monoclinic SnRb₃S₃ (C2/m, No. 12), tin-119 Mössbauer spectra by r2SCAN+rVV10 → Sn isomer shift relative to CaSnO₃ or SnO₂ 1.49 mm/s, Sn quadrupole splitting 0.40 mm/s, electric field gradient (EFG) V_zz at tin nuclei -4.86 ×10²¹ V/m², (V_xx − V_yy)/V_zz at the Sn site 0.06
tetragonal SnPd₁₂Sc₃ (P4/mmm, No. 123), tin-119 Mössbauer spectra by r²SCAN → Sn isomer shift relative to CaSnO₃ or SnO₂ 1.75 mm/s, Sn quadrupole splitting 0.02 mm/s, electric field gradient (EFG) V_zz at tin nuclei -0.26 ×10²¹ V/m², (V_xx − V_yy)/V_zz at the Sn site 0.00
hexagonal Sn₃Rh₂NiMg₃ (P6̄2m, No. 189), tin-119 Mössbauer spectra by r²SCAN → Sn isomer shift relative to CaSnO₃ or SnO₂ 1.85 mm/s, Sn quadrupole splitting -1.08 mm/s, electric field gradient (EFG) V_zz at tin nuclei 12.9 ×10²¹ V/m², (V_xx − V_yy)/V_zz at the Sn site 0.23
tetragonal SnMg₂SiP₄ (I4̄, No. 82), tin-119 Mössbauer spectra by r²SCAN → Sn isomer shift relative to CaSnO₃ or SnO₂ 1.60 mm/s, Sn quadrupole splitting 0.04 mm/s, electric field gradient (EFG) V_zz at tin nuclei -0.52 ×10²¹ V/m², (V_xx − V_yy)/V_zz at the Sn site 0.00